Ti3Mo4 (I4/mmm), -1.6% biaxial strain in the (001) plane | GGA-PBEsol | calculated energy gap 0.00 eV
Cd5S3SeTe (R3m) | SevenNet-l3i5 (machine-learned potential) | heat of formation -0.44 eV/atom
CoNi12Ga3 (P4/mmm) | MACE-MPA-0 (machine-learned potential) (remark: without LO-TO splitting) | maximum zone-center phonon frequency (no LO-TO splitting) 261 cm⁻¹
ZrGe2O6 (P-31m) | RPA@r2SCAN | heat of formation -2.46 eV/atom
MgSr2O2I2 (C2/m) | HSE06+BSE | n at 589 nm including e–h interaction 2.189
SnIn2MgAs4 (Aem2) | vdW-DF3-opt2 | calculated energy gap 0.00 eV
BaIrSiO6 (P312), +6.75% shear strain between [0001] and [11-20] | rev-vdW-DF2 | net magnetic moment μ 0.17 Bohr magnetons per atom
MgMn8Ta3 (P3m1) | PBEsol+DMFT | largest long-lived d-shell local moment in the paramagnetic state 0.733 Bohr magnetons | largest instantaneous d-shell magnetic moment 2.114 Bohr magnetons | ratio of the quasiparticle effective mass to the band mass 1.525
Pt4Zr3Sb4 (I-42m) | PET-OMat-S (machine-learned potential) | lowest zone-centre optic mode frequency (negative when imaginary) 87.30 cm⁻¹
pyrite-type MnTe2 (Pa-3) | r2SCAN+rVV10 (remark: doubtful: differences from other cells or methods may come from unequal k-meshes, smearings or other settings) | spin polarization near the Fermi level -60.17 %
Mn2CeBaO6 (P4/mmm) | HSE (remark: doubtful: the cell isn't fully relaxed) | volume per atom 11.8 Å^3/atom
Ni6Pd4Co3Fe (Pm) | HSE (remark: doubtful: the cell isn't fully relaxed) | volume per atom 12.9 Å^3/atom
Zr2C (P-3m1) | r²SCAN | C13 45.66 GPa | C33 227.1 GPa | C44 18.29 GPa | Hill-averaged Poisson ratio 0.317
ordered SrSe0.25Te0.75 (Cmmm), +2.4% uniaxial strain along [100] | HSE | calculated energy gap 2.42 eV
GaFeMnW (P4222) | r²SCAN | ρ_calc 12.09 g/cc | average nearest-neighbor distance 2.522 angstrom | a-axis lattice constant 5.855 angstrom | c-axis length 5.838 angstrom
Mg4Sn4Te3SSe4 (P1) | PET-OMat-S (machine-learned potential) | volume per atom 26.4 Å^3/atom
AlZn4Hf5 (P4/mmm) | MS-B86bl | volume per atom 17.8 Å^3/atom
Ti2WCr3C6 (C2/m) | r²SCAN | ρ_calc 7.311 g/cc | average nearest-neighbor distance 2.115 angstrom | a-axis lattice constant 5.266 angstrom | b-axis lattice constant 9.119 angstrom | c-axis length 5.112 angstrom | lattice parameter β (conventional cell) 110.1 degrees
YPd (Cmcm) | rSCAN | calculated energy gap 0.00 eV
ordered GaP0.5As0.5 (R-3m) | GGA-PBEsol | C33 167.6 GPa | C44 40.27 GPa | Hill-averaged Poisson ratio 0.233 | empirical Vickers hardness estimate 6.957 GPa | polycrystalline longitudinal elastic wave velocity vl 5.294 km s⁻¹ | polycrystalline transverse sound velocity 3.124 km s⁻¹
Na2Cu2CaBi2 (R-3m) | SCAN+rVV10 | heat of formation -0.38 eV/atom
ordered CdS0.5Se0.5 (Pmmn) | r2SCAN+rVV10 (remark: doubtful: it includes the strain energy of another functional's geometry) | heat of formation -0.70 eV/atom
ordered WSi1.5Ge0.5 (Amm2) | r²SCAN | volume per atom 13.8 Å^3/atom
Mg3Pd4Ga2 (P-3m1), +2.4% biaxial strain in the (0001) plane, other dimensions held | SOGGA | direction-averaged in-plane stress σip (positive for tension) 6.287 GPa
BaFePtO6 (P-31c), spins ferromagnetic | r2SCAN-L | volume per atom 14.4 Å^3/atom
Sn2Co3Nb2 (R3m) | PBEsol+DMFT | calculated energy gap 0.00 eV
YMg (Pm-3m), on the lattice of MgLa | MACE-MPA-0 (machine-learned potential) | polycrystalline longitudinal elastic wave velocity vl 4.367 km s⁻¹ | polycrystalline transverse sound velocity 2.704 km s⁻¹ | Debye characteristic temperature from elastic data 282.1 K
B2NP (Pmn21) | r²SCAN | hole effective mass mh* harmonically averaged over directions 0.352 m_0 | arithmetic mean of the Voigt and Reuss shear moduli 211.8 GPa | Young's modulus (Voigt–Reuss–Hill average) 485.6 GPa | Hill-averaged Poisson ratio 0.146 | empirical Vickers hardness estimate 31.98 GPa
AuK5O2Se (P4/mmm) | r²SCAN | C33 72.32 GPa | C44 8.19 GPa | Hill-averaged Poisson ratio 0.297 | polycrystalline longitudinal elastic wave velocity vl 3.675 km s⁻¹ | polycrystalline transverse sound velocity 1.975 km s⁻¹ | Debye characteristic temperature from elastic data 215.5 K
Ga6AuAg2Ni3Pd3 (R3) | GGA-PBEsol | calculated energy gap 0.00 eV
Ta3Hf2Si4 (P21/c) | HSE | near-Fermi-level density of states (DOS, window half-width ≈ 0.4 eV) 0.273 states/eV per atom
Hf5C4O (R-3m) | r²SCAN | a-axis lattice constant 3.281 angstrom | c-axis length 39.94 angstrom | ρ_calc 12.79 g/cc | average nearest-neighbor distance 2.271 angstrom